According to RPBE//r2SCAN+rVV10, the reaction Ru(acac)3 → Ru(acac)2* + acac* (Ru(acac)3 = tris(acetylacetonato)ruthenium) on Ru(0001) (clean surface) (supercell area of 1.57 nm²) (remark: r2SCAN+rVV10 missed its lab check on barriers; a higher saddle may lie on the way; crowded by its periodic images; the adsorbed molecule has a nearly broken bond) has an activation barrier (from the adsorbed state) of 1.10 eV.
At the HSE06-D3(BJ)//r2SCAN+rVV10 level, the reaction Ru(EtCp)2 → Ru(EtCp)* + EtCp* (opening one of the surface's Si-N bonds; Ru(EtCp)2 = bis(ethylcyclopentadienyl)ruthenium) on amorphous Si3N4 with 4.3 × 10¹⁴ F/cm² and 4.3 × 10¹⁴ NH/cm² (supercell area of 1.16 nm²) (remark: r2SCAN+rVV10 missed its lab check on barriers; crowded by its periodic images; its edge-sharing tetrahedra may be unusually reactive; one patch of a glass that a learned potential made; the slab has a lower form) shows an activation barrier (from the adsorbed state) of 2.99 eV.
According to r2SCAN+rVV10, the reaction MoO2Cl2 → MoO2Cl* + Cl* (with one of the surface's O pulled off it and onto the Mo in the product's settled form) on amorphous HfO2 with 6.7 F per nm² (1.19 nm² cell) (remark: this method missed its lab check on barriers; includes a rearrangement of the surface; one patch of a glass that a learned potential made; the slab has a lower form) has an activation barrier (from the adsorbed state) of 0.57 eV.
According to r2SCAN+rVV10, the reaction O-H* + Ru(PhEt)(Et-chd) → O-Ru(Et-chd)(PhEt·H)* (Ru(PhEt)(Et-chd) = (1-ethyl-1,4-cyclohexadiene)(ethylbenzene)ruthenium) on O-terminated TiN(111) with 1 ML O on the sites of the next N layer and H on 1/3 of the O atoms (supercell area of 0.93 nm²) (remark: this method missed its lab check on barriers; a higher saddle may lie on the way; a structure isn't fully relaxed; crowded by its periodic images) has an activation barrier (from the adsorbed state) of 1.42 eV and a transition-state energy (relative to the separated reactants) of 0.02 eV.
At the rev-vdW-DF2//r2SCAN+rVV10 level, the reaction Ru(cymene)(chd·H)* + H2 → RuH(cymene)(chd·H)* + H* (with that H on an atom that held the fragment) on a-SiO2 (4.1 OH nm⁻²) bearing O-Ru(cymene)(chd·H)* from O-H* + Ru(cymene)(chd) → O-Ru(cymene)(chd·H)* (supercell area of 1.45 nm²) (remark: not checked against measurements; a lower path may exist; one patch of a glass that a learned potential made; the precursor's own reaction is doubtful; the slab has a lower form) shows an activation barrier (from the adsorbed state) of 1.06 eV and a transition-state energy (relative to the separated reactants) of 0.93 eV.
At the r2SCAN+rVV10 level, the reaction [C2H5O]* + MoCl5 → Cl* + [C2H5O]MoCl4 at a full inhibitor layer of ethanol (bound by EtOH → C2H5O* + H*; 5.1 per nm²) on clean C54-TiSi2(001) surface (supercell area of 1.57 nm²) (remark: not checked against measurements; an unconfirmed saddle; the adsorbed precursor is ionized, so this holds only at about one per cell; the slab has a lower form) shows an activation barrier (from the adsorbed state) of 0.82 eV.
At the r2SCAN+rVV10 level, the reaction HfCp(NMe2)3 → Hf(C5H5)(NMe2)2* + NMe2* (HfCp(NMe2)3 = (cyclopentadienyl)tris(dimethylamido)hafnium) on bare WC(0001), ending in W (0.88 nm² cell) (remark: this method missed its lab check on barriers; crowded by its periodic images) shows an activation barrier (from the adsorbed state) of 0.87 eV and a transition-state energy (relative to the separated reactants) of -2.63 eV.
At the rev-vdW-DF2//r2SCAN+rVV10 level, the reaction Mo(NMe2)3* + H2 → MoH(NMe2)2* + HNMe2 on Si(100)-(2×1), with one H on each dimer atom, carrying the product of Si-H* + Mo(NMe2)4 → Si-Mo(NMe2)3* + HNMe2 (supercell area of 1.18 nm²) (remark: not checked against measurements; a lower path may exist; the precursor's own reaction is doubtful) shows an activation barrier (from the adsorbed state) of 1.13 eV and a transition-state energy (relative to the separated reactants) of 0.87 eV.
At the RPBE//r2SCAN+rVV10 level, the reaction C8H17S* → C8H17* + S* at a full inhibitor layer of 1-octanethiol (bound by OctSH → C8H17S* + ½ H2; 6.1 per nm²) on W(110) (clean surface) (supercell area of 1.48 nm²) (remark: r2SCAN+rVV10 missed its lab check on layers' densities and losses) shows an activation barrier of 0.73 eV.
According to rev-vdW-DF2//r2SCAN+rVV10, the reaction C11H19O2* + H2 → Hthd + H* at a full inhibitor layer of 2,2,6,6-tetramethyl-3,5-heptanedione (enol) (bound by Hthd + OH* → C11H19O2* + H2O; 1.8 per nm²) on amorphous Al2O3 with 7.2 OH per nm² (1.11 nm² cell) (remark: r2SCAN+rVV10 missed its lab check on layers' densities and losses; a higher saddle may lie on the way; crowded by its periodic images; one patch of a glass that a learned potential made; the slab has a lower form) has an activation barrier (from the adsorbed state) of 1.93 eV and a transition-state energy (relative to the separated reactants) of 1.83 eV.